DFT results

TiNi2BiO6 in #12 | r²SCAN+U+rVV10 | formation energy per atom: -1.55 eV atom⁻¹
AgCu5P2 in #81 | r²SCAN+rVV10 | net magnetization: 0.00 μB per atom
BaLa2Ga2As4 in P-1 | DFT (r2SCAN) | crystallographic density D_x: 5.64 g/cm³ | energy above the convex hull of competing phases: 72 meV atom⁻¹ | crystal binding energy relative to isolated atoms: 4.20 eV atom⁻¹ | total density of states (TDOS) at E_F: 0.04 per eV per atom
SbAsTe2Se in #160 | r²SCAN+rVV10 | B_0: 33 GPa
RhScP in #129 | DFT (r2SCAN) | formation energy per atom: -1.24 eV atom⁻¹
Co4Si7 in R-3m, (0001) surface, no spin | DFT (r2SCAN) | specific surface energy: 1.60 J m-2
ReTi2O6 in #60 | DFT (r2SCAN) | formation energy per atom: -2.69 eV atom⁻¹
Pt3IrCoFeMo2 in #99 | DFT (r2SCAN) | average volume per atom: 14.3 Å³ per atom
CrGe3 in #164 | DFT (r2SCAN) | crystallographic density D_x: 5.44 g/cm³ | energy above the convex hull of competing phases: 120 meV atom⁻¹ | crystal binding energy relative to isolated atoms: 3.67 eV atom⁻¹ | total density of states (TDOS) at E_F: 0.15 per eV per atom
BaLaMnF7 in Pna21 | r²SCAN+U | formation energy per atom: -3.95 eV atom⁻¹
Mn2Li2GeO5 in #36 | DFT (r2SCAN) | net magnetization: 0.00 μB per atom
MnCa2O3 in #160 | DFT (r2SCAN) | calculated VBM–CBM gap: 2.42 eV
MoZrO5 in #14 | r²SCAN+rVV10 | formation energy per atom: -2.74 eV atom⁻¹
PdAs2O6 in #162 | hybrid DFT (HSE06) | calculated VBM–CBM gap: 3.50 eV
Fe2ScSi2 in #57 | DFT (r2SCAN) | crystallographic density D_x: 5.37 g/cm³ | energy above the convex hull of competing phases: -45 meV atom⁻¹ | crystal binding energy relative to isolated atoms: 5.11 eV atom⁻¹
spinel CdCr2Se4 in Fd-3m | r²SCAN+rVV10 | formation energy per atom: -0.83 eV atom⁻¹